Calculated properties

Crystal; Space group; System; Functional; Result; experiment
collapsed tetragonal CaFe₂As₂; No. 139; spin-unpolarized; r2SCAN; "ρ 6.19 g/cm^3; atomization energy per atom 3.82 eV/atom; density of states at the Fermi energy 0.40 per eV per atom"; -
RbZnP3O9; R3; -; r2SCAN; "ρ 2.88 g/cm^3; decomposition energy (negative if stable) 35 meV atom⁻¹; atomization energy per atom 4.99 eV/atom"; -
Tb₃Mg₁₁Ru₂; No. 164; -; r2SCAN; "ρ 4.24 g/cm^3; decomposition energy (negative if stable) 161 meV atom⁻¹; density of states at the Fermi energy 0.53 per eV per atom"; -
CdNi2O3; P-3m1; -; r2SCAN+U; "ρ 7.42 g/cm^3; decomposition energy (negative if stable) 58 meV atom⁻¹"; -
Ca₂Au₃In; No. 166; -; r2SCAN; "ρ 9.83 g/cm^3; atomization energy per atom 3.46 eV/atom; density of states at the Fermi energy 0.49 per eV per atom"; -
TlCrO₃; No. 62; -; r2SCAN+U; "ρ 9.11 g/cm^3; decomposition energy (negative if stable) 50 meV atom⁻¹"; -
ScCo₂Zn; No. 225; -; r2SCAN; "ρ 7.05 g/cm^3; decomposition energy (negative if stable) 174 meV atom⁻¹; atomization energy per atom 3.82 eV/atom; density of states at the Fermi energy 0.61 per eV per atom"; -
Zr₂Ni₃Si; No. 194; -; r2SCAN+rVV10; "ρ 7.72 g/cm^3; decomposition energy (negative if stable) 48 meV atom⁻¹; atomization energy per atom 5.90 eV/atom; density of states at the Fermi energy 0.77 per eV per atom"; -
YZrAu₂; No. 225; -; PBE; "ρ 10.97 g/cm^3; decomposition energy (negative if stable) 116 meV atom⁻¹; atomization energy per atom 4.74 eV/atom; density of states at the Fermi energy 1.14 per eV per atom"; -
LaPdAuInSn; No. 129; -; PBE; "ρ 9.36 g/cm^3; decomposition energy (negative if stable) 12 meV atom⁻¹; atomization energy per atom 4.01 eV/atom; density of states at the Fermi energy 0.62 per eV per atom"; -
defect chalcopyrite CdAl2S4; I-4; -; r2SCAN; "ρ 3.07 g/cm^3; decomposition energy (negative if stable) -42 meV atom⁻¹; atomization energy per atom 4.03 eV/atom"; density = 3.06 g/cm³ (thiogallate)
LiTiIrO₄; No. 74; -; r2SCAN; "ρ 6.93 g/cm^3; decomposition energy (negative if stable) 101 meV atom⁻¹; atomization energy per atom 5.67 eV/atom"; -
KHfO₂F; No. 123; -; r2SCAN+rVV10; "ρ 6.33 g/cm^3; atomization energy per atom 6.22 eV/atom"; -
H₄P₂O₂; No. 1; -; r2SCAN+D4; ρ 1.77 g/cm^3; -
ErPtAl; No. 189; -; PBE; "ρ 11.04 g/cm^3; decomposition energy (negative if stable) 24 meV atom⁻¹; density of states at the Fermi energy 0.72 per eV per atom"; -
Ba2PdO2Cl2; I4/mmm; -; PBE; "ρ 5.39 g/cm^3; atomization energy per atom 4.37 eV/atom; density of states at the Fermi energy 0.50 per eV per atom"; -
PbWS₂; No. 194; -; r2SCAN; "ρ 8.09 g/cm^3; decomposition energy (negative if stable) 118 meV atom⁻¹; atomization energy per atom 4.74 eV/atom; density of states at the Fermi energy 0.20 per eV per atom"; -
KNbSe2; P63/mmc; -; PBE; "ρ 5.18 g/cm^3; decomposition energy (negative if stable) 29 meV atom⁻¹; atomization energy per atom 4.28 eV/atom"; -
TlNbSe₂; No. 187; -; r2SCAN+rVV10; "ρ 8.35 g/cm^3; decomposition energy (negative if stable) -61 meV atom⁻¹; atomization energy per atom 4.50 eV/atom; density of states at the Fermi energy 0.25 per eV per atom"; -
TlSbF₄; No. 36; -; r2SCAN+rVV10; "ρ 5.63 g/cm^3; decomposition energy (negative if stable) 62 meV atom⁻¹; atomization energy per atom 3.75 eV/atom"; -
LiCuGe; No. 63; -; r2SCAN; "ρ 5.60 g/cm^3; density of states at the Fermi energy 0.241 per eV per atom"; -
Sr2Mn3P2S2; P4/nmm; -; r2SCAN+rVV10; "ρ 3.92 g/cm^3; decomposition energy (negative if stable) 160 meV atom⁻¹; atomization energy per atom 4.33 eV/atom; density of states at the Fermi energy 0.06 per eV per atom"; -
KMgAlF₆; No. 74; -; r2SCAN; "ρ 2.78 g/cm^3; decomposition energy (negative if stable) 2 meV atom⁻¹; atomization energy per atom 4.98 eV/atom"; -
Zr₂FeH₅; No. 87; -; r2SCAN; "ρ 5.80 g/cm^3; decomposition energy (negative if stable) 58 meV atom⁻¹; atomization energy per atom 3.88 eV/atom; density of states at the Fermi energy 0.29 per eV per atom"; -